Simulation summary

| crystal | symmetry | system | theory | remark | result |
|---|---|---|---|---|---|
| Si | P63/mmc | hexagonal-diamond structure, in tension along [0001], other stresses relaxed | HSE06 on r2SCAN geometries | the same calculation in r2SCAN missed its lab check | tensile σ_ideal (estimated at r2SCAN ε_peak) 23.2 GPa |
| bilayer of α-In2Se3-type In2Te3 (fourfold side down) sliding from AbBcA BaAcB to AbBcA CbBaC stacking | - | sites lettered from the bottom, anions in capitals | rev-vdW-DF2 | not checked against measurements; rough, as the gap is nearly or fully closed; a layer's own planes slip at some shifts, so it may keep its form only by symmetry | change in the electrostatic potential discontinuity, top-side minus bottom-side vacuum -37.0 mV; switchable out-of-plane polarization P_2D (half the absolute change in dipole per area) 0.164 pC/m |
| zinc telluride | F-43m | tellurium-site oxygen (O_Te), neutral, O relaxed off the site, 1e20 defects/cm³ | PBEsol (partly with r2SCAN force constants) + T-matrix and Boltzmann transport | the same calculation in r2SCAN missed its lab check | phonon thermal conductivity degradation (T = 300 K) 66 %; excess thermal resistivity at 300 K 89 m K/kW |
| bare MgO(100) | - | one impact of a neutral 50 eV Ar atom, incident along the normal, on a line that passes 1.09 Å from O at the top and 1.11 Å from Mg at the top, slab at 0 K, depths below the host's highest atom, negative above it | r2SCAN molecular dynamics | the total energy wasn't well conserved; one trajectory, not a mean | kinetic energy of the projectile at t = 0.8 fs 50.04 eV; kinetic energy of the projectile at t = 5 fs 50.05 eV; kinetic energy of the projectile at t = 9.2 fs 49.85 eV; kinetic energy of the projectile at t = 13.4 fs 48.25 eV; kinetic energy of the projectile at t = 17.8 fs 39.56 eV; kinetic energy of the projectile at t = 21.9 fs 22.53 eV |
| C2 dissociation (C2* → 2 C*) over Ir(100) | - | - | RPBE//rev-vdW-DF2 | - | transition-state energy relative to the adsorbed reactant 1.15 eV |
| AlH(CH3)* → AlH* + CH3* on the Al/Cu-terminated η2-CuAl(001) surface, indexed with b < c < a | - | - | optB88-vdW//rev-vdW-DF2 | this method puts whole depositions too far uphill | reaction energy E_rxn, non-interacting separate adsorbates -0.01 eV |
| gaseous ZrF4(PH3) | - | name: tetrafluoro(phosphine)zirconium | binary-encounter-Bethe (BEB) theory on G0W0 levels//ωB97X-D3(BJ) | not checked against measurements | total ionization cross section at an incident electron energy of 12 eV 0.0155 Å²; total ionization cross section at an incident electron energy of 15 eV 0.376 Å²; total ionization cross section at an incident electron energy of 20 eV 2.86 Å²; total ionization cross section at an incident electron energy of 30 eV 6.90 Å²; total ionization cross section at an incident electron energy of 50 eV 10.8 Å²; total ionization cross section at an incident electron energy of 70 eV 12.3 Å² |
| amorphous InGaZnO4 (cooled at 3 K/ps) | - | O atom (bonded to 2 Ga and 1 Zn; 3.07 Å from the defect) at an O vacancy (charge 0; the missing O was bonded to 1 In, 1 Ga and 1 Zn; nearest metals Zn at 1.5 Å, In at 1.6 Å, Ga at 2.6 Å, Ga at 3.3 Å and In at 3.7 Å) | LAK on r2SCAN geometries | such values missed their lab check; a learned potential made the glass | ¹⁷O quadrupolar coupling constant C_Q -4.76 MHz |
| gaseous POF3 | - | name: phosphoryl fluoride | G0W0@ωB97X-D3(BJ)//ωB97X-D3(BJ) | - | E_B of occupied level 1 (numbered from the HOMO, degenerate levels grouped) 13.5 eV; E_B of occupied level 2 (numbered from the HOMO, degenerate levels grouped) 15.7 eV; E_B of occupied level 3 (numbered from the HOMO, degenerate levels grouped) 17.2 eV; E_B of occupied level 4 (numbered from the HOMO, degenerate levels grouped) 17.8 eV; E_B of occupied level 5 (numbered from the HOMO, degenerate levels grouped) 18.9 eV; E_B of occupied level 6 (numbered from the HOMO, degenerate levels grouped) 19.5 eV |
| Si (Fd-3m) with V on 0.781% of the Si sites (3.9×10²⁰ cm⁻³) | - | periodic array of neutral dopants, at the undoped r2SCAN lattice, no spin-orbit coupling | r2SCAN | not checked against measurements; its carriers are neither clearly free nor bound | V d-band center (minority spin, in the conduction band) relative to the valence band maximum 2.17 eV; minority-spin V d resonant band minimum in the conduction band relative to the VBM 1.60 eV; upper edge of the minority-spin V d resonance in the conduction band relative to the VBM 2.76 eV; occupancy of the minority-spin V d level in the conduction band 0.0 %; minority-spin V d conduction-band level weight on V 33 % |
| N dangling bond backed by three Ga, with the N replaced by S, near the SiO2/polar GaN interfaces | - | 1.1 Å into the GaN from interface 2, the N face, (000-1), of GaN against SiO2 | HISS | one site in one model; shallow levels aren't counted; the defect moves or rebonds away from this site | lowest-energy charge state with the Fermi level at the GaN valence band edge 2 e; q (E_F at GaN CBM) 0.00 e |
| gaseous Si(tBu)Cl3 | - | name: (tert-butyl)trichlorosilane | binary-encounter-Bethe (BEB) theory on Hartree-Fock orbitals with an ωB97M-V threshold | this method missed its lab check | σ_max (total electron-impact ionization) 21.6 Å² |
| gallium zinc oxide (amorphous, 1 Ga per 2 Zn) | - | Ga atom (bonded to 5 O; 3.07 Å from the defect) at an O vacancy holding two H (charge +2; as one H on metal and a hydroxyl; the missing O was bonded to 4 Zn; nearest metals Zn at 1.8 Å, Zn at 1.9 Å, Zn at 2.1 Å, Zn at 2.4 Å and Zn at 3.4 Å) | r2SCAN | not checked against measurements; a learned potential made the glass; without the cell's charged background, about 0.2 eV higher per unit of positive charge; with the core hole its sign may differ | initial-state Ga 1s binding energy relative to the average for gallium in the defect-free film 0.06 eV; Ga 1s binding energy shift without final-state effects, relative to the same atom in the absence of the defect -0.12 eV |
| a-InGaZnO (In:Ga:Zn = 1:3:6) | - | O atom (bonded to 4 Zn; 2.82 Å from the defect) at interstitial H (charge -1; as H on metal; nearest metals Zn at 1.6 Å, Zn at 1.7 Å, Zn at 2.8 Å, Zn at 2.8 Å and Ga at 2.9 Å) | LAK on r2SCAN geometries | such values missed their lab check; a learned potential made the glass; usually not the lowest form at this charge; includes a lasting rearrangement of the glass | ¹⁷O quadrupolar coupling constant C_Q 3.57 MHz |
| CH3 on Si-precovered (13.7 nm⁻²), Si-terminated NbSi2(10-12) | - | 1.53 nm² cell | RPBE//rev-vdW-DF2 | the same calculation in rev-vdW-DF2 missed its lab check on clean surfaces; the surface itself rearranges; the layer rearranges into a higher form than its reference, and a lower one may exist; the layer has a lower arrangement that the search missed | binding energy to the surface (negative if bound) -2.49 eV; change in adsorption energy relative to the clean surface (positive = weaker binding) -0.46 eV |
| clean β-Si3N4(10-10) surface | - | B atom (in BCl2; bonded to 2 Cl, and to N of the surface) of reacted BCl3 (split into BCl2 (on N) and Cl (on Si)), coverage 0.76 per nm² | r2SCAN ΔSCF on r2SCAN+rVV10 geometries | its lab check passed, but had no case like this; other products may be lower; less sure, as electrons probably drifted into a level that the hole pulls down | B 1s binding energy (referenced to the vacuum level of the adsorbate-free surface, calibrated to one measured line) 197.72 eV |
| bare Al(111) | - | surface Al atom (bonded to 7 Al, and to F of the adsorbate; 0.1 Å above the adsorbate-free surface's top heavy atom) beside reacted ClF3 (split into Cl (on Al) and 3 × F (on Al)), coverage 0.91 per nm² | r2SCAN ΔSCF on r2SCAN+rVV10 geometries | its lab check passed, but had no case like this; other products may be lower | BE(Al 2p3/2) relative to the Fermi edge with single-line experimental calibration 73.38 eV; Al 2p3/2 binding energy shift relative to the substrate peak 0.73 eV; Al 2p3/2 CLS in the initial-state approximation, relative to the substrate peak 0.76 eV; Al 2p3/2 XPS shift due to final-state effects, measured from the substrate's own peak -0.03 eV |
| wurtzite GaN | P63mc | Cd on Ga's site next to Ge on Ga's site, in its lowest form at each charge | HSEsol | not checked against measurements | minimum principal component of the elastic dipole tensor for q = 0 (positive = expansive) 8.3 eV; middle principal value of the elastic dipole tensor P_ij at q = 0 (positive = expands the crystal) 8.5 eV; highest principal component of the elastic dipole tensor, P_max (charge state 0, positive for expansion of the host) 9.7 eV |
| heavily B-doped Si3Ge (P-4m2) with 1.04% substitution on the Si sublattice (3.8×10²⁰ cm⁻³) | - | ordered alloy, periodic array of neutral dopants, site beside 4 Si, at the undoped r2SCAN lattice, site symmetry -42m, no spin-orbit coupling | TASK on r2SCAN geometries | the same calculation in HSE06 missed its lab check; another form is close in energy, and other methods may prefer it | optical effective mass m*_opt (undoped host, rigid bands, same hole concentration) 0.295 m₀; unscreened plasmon energy of the undoped host at matched hole density in the rigid-band approximation (RBA) 1.33 eV |
| F-terminated bixbyite Y2O3(111) (3.1 F nm⁻²) | - | reaction Y* + 3 F* + 3 HCOOH(g) → Y vacancy + Y(HCOO)3(g) + 3 HF(g) at a top Y atom (originally bonded to 3 O and 3 F), 1.94 nm² cell | HSE06-D3(BJ)//r2SCAN+rVV10 | r2SCAN+rVV10 missed its lab check on which materials etch | energy of the overall reaction per atom removed 7.91 eV |
| product complex of the gas-phase protolysis Hf(N(CH3)2)4 + (CH3)3CNH2 → Hf((CH3)3CNH)(N(CH3)2)3 + HN(CH3)2 | - | singlet | r2SCAN-D4//ωB97X-D3(BJ) | not checked against measurements | enthalpy relative to the separated reactants at 298 K -59.3 kJ/mol |
| amorphous HfAl2O5 | - | reaction Hf-O + HCl → Hf-Cl + H-O of one molecule with one Hf-O bond, at one 2.07 Å bond picked as typical, with the attacked Hf bonded to 7 O, and the leaving O to 1 Al and 2 Hf at angles of 109° and 114° to the bond | PBE0-D3(BJ) on r2SCAN+rVV10 geometries | a learned potential made the glass | calculated E_g (Γ point, unreacted cell without the molecule) 6.57 eV |
| amorphous In-Ga oxide (In:Ga = 1:5) | - | Ga atom (bonded to 5 O; 3.10 Å from the defect) at an O vacancy with one H 3.0 Å away (charge -1; as H on metal; the missing O was bonded to 3 Ga; the metals nearest to the vacant site are Ga at 1.4 Å, Ga at 1.7 Å, Ga at 2.2 Å, Ga at 3.5 Å and Ga at 3.5 Å) | r2SCAN | not checked against measurements; a learned potential made the glass; metals trap two of the electrons, and in HSE06 such forms are almost never as stable as charge +1; includes a lasting rearrangement of the glass; without the cell's charged background, about 0.2 eV higher per unit of positive charge; with the core hole its sign may differ | initial-state Ga 1s binding energy relative to the average for gallium in the defect-free film -0.06 eV; Ga 1s binding energy shift without final-state effects, relative to the same atom in the absence of the defect 0.07 eV |
| clean monoclinic HfO2(-111) surface | - | surface O atom (bonded to H and 2 Hf; donating an H bond to S; 0.1 Å above the adsorbate-free surface's top heavy atom) beside reacted MeSH (split into CH3S (on Hf) and H (on O)), coverage 0.76 per nm² | r2SCAN ΔSCF on r2SCAN+rVV10 geometries | its lab check passed, but had no case like this; other products may be lower | O 1s binding energy (referenced to the vacuum level of the adsorbate-free surface, calibrated to one measured line) 536.83 eV; O 1s binding energy shift relative to the substrate peak 1.35 eV; O 1s CLS in the initial-state approximation, relative to the substrate peak 0.39 eV; O 1s XPS shift due to final-state effects, measured from the substrate's own peak 0.96 eV |